DFT-LDA run on RuCu2 [Cmcm, No. 63] finished: volume per atom = 11.9 A^3/atom
BLYP run on SrRh4P3 [P4/mmm] finished: volume per atom = 18.1 A^3/atom